Tl2Se (thallium selenide) [P-3m1, No. 164], constrained to the In2Se lattice; PBEsol+SOC (remark: doubtful); mean Fermi velocity ⟨v_F⟩: 7.942 10⁵ m/s
intermetallic AuIn [I41/amd, No. 141]; r2SCAN-L (remark: doubtful); mean Fermi velocity ⟨v_F⟩: 10.07 10⁵ m/s
intermetallic Ba3La [Pmm2, No. 25]; DFT-PBEsol (remark: doubtful); mean Fermi velocity ⟨v_F⟩: 1.999 10⁵ m/s
InGe [Fd-3m]; HISS+SOC (remark: doubtful); mean Fermi velocity ⟨v_F⟩: 9.863 10⁵ m/s
ordered Hf0.5Ti0.5Ru [Fm-3m, No. 225], (001)-plane biaxial strain: +1.2%; DFT-r2SCAN (remark: doubtful); mean Fermi velocity ⟨v_F⟩: 5.002 10⁵ m/s
ordered W0.5Mo0.5Al [Pmmm, No. 47]; WC (remark: doubtful); mean Fermi velocity ⟨v_F⟩: 5.772 10⁵ m/s
ordered MoSi0.5Ge0.5 [Amm2, No. 38]; DFT-r2SCAN (remark: doubtful); mean Fermi velocity ⟨v_F⟩: 3.488 10⁵ m/s
CaNiLiGa [R3m]; DFT-HSE06 (remark: doubtful); mean Fermi velocity ⟨v_F⟩: 5.171 10⁵ m/s
ZrNb2Al [P4/mmm]; MS0 (remark: doubtful); mean Fermi velocity ⟨v_F⟩: 3.539 10⁵ m/s
trigonal BaSi2, at 2 gigapascals; DFT-PBEsol (remark: doubtful); mean Fermi velocity ⟨v_F⟩: 5.829 10⁵ m/s
intermetallic MgScZnPt [P4mm, No. 99]; DFT-PBEsol (remark: doubtful); mean Fermi velocity ⟨v_F⟩: 5.180 10⁵ m/s
intermetallic YNiRh [P-6m2, No. 187]; DFT-PBEsol; mean Fermi velocity ⟨v_F⟩: 1.611 10⁵ m/s; shear modulus (VRH average): 45.68 GPa; Hill Young's modulus E_H: 122.2 GPa; elastic stiffness c11: 236.0 GPa; elastic stiffness c12: 149.1 GPa; elastic stiffness c13: 76.88 GPa
intermetallic RhPt2Zn [Cmmm, No. 65], (001)-plane biaxial strain: -4.5%; rev-vdW-DF2; mean Fermi velocity ⟨v_F⟩: 4.508 10⁵ m/s; strain energy: 76.38 meV/atom; avg. in-plane stress (+ = tension): -17.37 GPa
half-Heusler ErPtBi, (001)-plane biaxial strain: -2%; DFT-PBEsol; mean Fermi velocity ⟨v_F⟩: 0.675 10⁵ m/s; spin polarization near E_F: -90.82 %; maximum local spin moment: 2.636 μ_B; avg. in-plane stress (+ = tension): -3.138 GPa
LaSn2Sb (lanthanum tin antimonide) [P4/mmm, No. 123]; DFT-HSE06 (remark: doubtful); mean Fermi velocity ⟨v_F⟩: 7.392 10⁵ m/s
intermetallic Sr2Ca [I4/mmm, No. 139]; DFT (LDA); mean Fermi velocity ⟨v_F⟩: 2.328 10⁵ m/s
ordered ScTe0.5S0.5 [R3m, No. 160], (11-20)-plane biaxial strain: +2%; r2SCAN+SOC; mean Fermi velocity ⟨v_F⟩: 2.653 10⁵ m/s; strain energy: 9.264 meV/atom; avg. in-plane stress (+ = tension): 3.414 GPa
MoPt2 [I4/mmm]; DFT-r2SCAN; mean Fermi velocity ⟨v_F⟩: 2.407 10⁵ m/s; orientationally averaged unscreened plasma frequency: 2.637 eV; intraband plasma frequency ω_p (E ∥ ab): 2.795 eV; Drude plasma energy ħω_p along the c axis: 2.289 eV; directionally averaged resistivity–mean free path product: 28.17 10⁻¹⁶ Ω m²; ρ_0λ within the basal plane: 26.75 10⁻¹⁶ Ω m²
intermetallic RhCu3 [Pmm2, No. 25]; WC (remark: doubtful); mean Fermi velocity ⟨v_F⟩: 3.577 10⁵ m/s
intermetallic ZrZnPb2 [P4/mmm, No. 123], at 1.5 gigapascals; HSE12s+SOC (remark: doubtful); mean Fermi velocity ⟨v_F⟩: 6.153 10⁵ m/s
ZnRh2Pt [I4/mmm]; DFT-r2SCAN; mean Fermi velocity ⟨v_F⟩: 1.992 10⁵ m/s; orientationally averaged unscreened plasma frequency: 2.894 eV; intraband plasma frequency ω_p (E ∥ ab): 2.842 eV; Drude plasma energy ħω_p along the c axis: 2.996 eV; directionally averaged resistivity–mean free path product: 17.37 10⁻¹⁶ Ω m²; ρ_0λ within the basal plane: 16.93 10⁻¹⁶ Ω m²
Hf2NiIr [Fm-3m]; DFT-HSE06 (remark: doubtful); mean Fermi velocity ⟨v_F⟩: 5.103 10⁵ m/s
InZn [Fd-3m]; DFT-HSE06 (remark: doubtful); mean Fermi velocity ⟨v_F⟩: 14.97 10⁵ m/s
intermetallic Hf3Sn [Pm-3m, No. 221]; DFT-HSE06; mean Fermi velocity ⟨v_F⟩: 3.862 10⁵ m/s